DFT results

Formula & Case & Method & Remark & Ti 2p3/2 CLS relative to the substrate component [eV] \\
\hline
pristine anatase TiO$_2$(101) & surface Ti atom (bonded to 5 O, and to O of the adsorbate; 0.9 Å below the adsorbate-free surface's top heavy atom; one of 2 alike) beside intact adsorbed acetylacetone (enol), adsorbed at an areal density of 0.86/nm² & HSE06 ΔSCF on r²SCAN+rVV10 geometries & less sure, as electrons probably drifted into a level that the hole pulls down; less sure for a transition metal in a compound & -0.17 \\